Calculated properties

Q: What does r2SCAN give for oxygen-vacancy–fluorine complex near the interface of an amorphous HfO2 film on amorphous InGaZnO4 (depth in a-HfO2 = 0.0 Å, relative to interface 1) (remark: one site in one model; includes a wider rearrangement of the stack; a lower structure may be missing; not checked against measurements)?
A: The binding energy (positive if bound) relative to interstitial F 5.5 Å into the amorphous HfO2, Fermi level at the VBM of amorphous InGaZnO4 is 1.02 eV and the binding energy (positive if bound) relative to interstitial F 5.5 Å into the amorphous HfO2, Fermi level at mid-gap of amorphous InGaZnO4 is 1.02 eV.